At the r²SCAN level, Co2Cu3Al2 (space group C2/m) shows a near-Fermi-level density of states (DOS, window half-width ≈ 0.4 eV) of 0.608 states/eV per atom.
At the r²SCAN level, a (100) slab of BaI4 (space group P-1, no. 2) (17.2 Å thin film) shows an ionization potential of 6.25 eV.